Calculated properties

HfF4 in its bulk form [C2/c], etch reaction HfF4(s) + 3 HCl(g) → HfFCl3(g) + 3 HF(g) / ωB97M-V//r2SCAN+rVV10 (remark: only r2SCAN+rVV10 has a lab check's verdict) / ΔE_rxn per atom removed (overall reaction) 3.33 eV
AlF3 in its bulk form [R-3c], etch reaction AlF3(s) + 3 HCOOH(g) → Al(HCOO)3(g) + 3 HF(g) / RPBE//r2SCAN+rVV10 (remark: only r2SCAN+rVV10 has a lab check's verdict) / ΔE_rxn per atom removed (overall reaction) 2.19 eV
bulk Al2O3 [R-3c], etch reaction 1/2 Al2O3(s) + 3 CF3COOH(g) → Al(CF3COO)3(g) + 1.5 H2O(g) / HSE06-D3(BJ)//r2SCAN+rVV10 (remark: only r2SCAN+rVV10 has a lab check's verdict) / ΔE_rxn per atom removed (overall reaction) 1.08 eV
fluorinated wz-ZnO(10-10), 11.9 F nm⁻², reaction Zn* + 2 F* + 2 HBr(g) → Zn vacancy + ZnBr2(g) + 2 HF(g) at a top Zn atom (originally bonded to 4 F and 1 O), 1.34 nm² slab cell / RPBE//r2SCAN+rVV10 (remark: r2SCAN+rVV10 missed its lab check on which materials etch; the surface is metastable, as it has a lower form) / ΔE_rxn per atom removed (overall reaction) -0.15 eV
Ga2O3 in its bulk form [C2/m], etch reaction 1/2 Ga2O3(s) + 3 Htfac(g) → Ga(tfac)3(g) + 1.5 H2O(g) (tfac = trifluoroacetylacetonate) / RPBE//r2SCAN+rVV10 (remark: only r2SCAN+rVV10 has a lab check's verdict) / ΔE_rxn per atom removed (overall reaction) -0.13 eV
Cu(111) with an adatom, reaction Cu* + 2 HCl(g) + N2H4(g) → CuCl2(N2H4)(g) + H2(g) at the added Cu atom (originally bonded to 3 Cu), 1.37 nm² slab cell / rev-vdW-DF2//r2SCAN+rVV10 (remark: not checked against measurements) / ΔE_rxn per atom removed (overall reaction) -0.73 eV
LaF3 (0001) surface, reaction La* + 3 F* + DME(g) → La vacancy + LaF3(DME)(g) (DME = 1,2-dimethoxyethane) at a top La atom (originally bonded to 9 F), 1.33 nm² slab cell / RPBE//r2SCAN+rVV10 (remark: not checked against measurements) / ΔE_rxn per atom removed (overall reaction) 2.17 eV
fivefold-coordinated site on ScF3(100), reaction Sc* + 3 F* + 3 CH3OH(g) → Sc vacancy + Sc(OCH3)3(g) + 3 HF(g) at a top Sc atom (originally bonded to 5 F), 1.62 nm² slab cell / r2SCAN+rVV10 (remark: this method missed its lab check on which materials etch; the vacancy's form may be peculiar to r2SCAN+rVV10) / ΔE_rxn per atom removed (overall reaction) 7.03 eV
ZnF2 (110) surface, reaction Zn* + 2 F* + TMEDA(g) → Zn vacancy + ZnF2(TMEDA)(g) (TMEDA = tetramethylethylenediamine) at a top Zn atom (originally bonded to 5 F), 1.65 nm² slab cell / RPBE//r2SCAN+rVV10 (remark: not checked against measurements) / ΔE_rxn per atom removed (overall reaction) 0.74 eV
NiCl2 (10-14) surface, reaction Ni* + 2 Cl* + CH3COOH(g) → Ni vacancy + NiCl(CH3COO)(g) + HCl(g) at a top Ni atom (originally bonded to 5 Cl), 1.44 nm² slab cell / RPBE//r2SCAN+rVV10 (remark: r2SCAN+rVV10 missed its lab check on which materials etch) / ΔE_rxn per atom removed (overall reaction) 1.78 eV
bulk ZnCl2 [Pna21], etch reaction ZnCl2(s) + 2 CH4(g) → Zn(CH3)2(g) + 2 HCl(g) / rev-vdW-DF2//r2SCAN+rVV10 (remark: only r2SCAN+rVV10 has a lab check's verdict) / ΔE_rxn per atom removed (overall reaction) 4.20 eV
chlorinated monoclinic HfO2(-111), with 9.2 Cl per nm², reaction Hf* + 4 Cl* + 3 CH3OH(g) → Hf vacancy + HfCl(OCH3)3(g) + 3 HCl(g) at a top Hf atom (originally bonded to 4 O and 3 Cl), 1.31 nm² cell / RPBE//r2SCAN+rVV10 (remark: r2SCAN+rVV10 missed its lab check on which materials etch; includes the strain of a crowded layer; may include a rearrangement of the surface) / ΔE_rxn per atom removed (overall reaction) -1.76 eV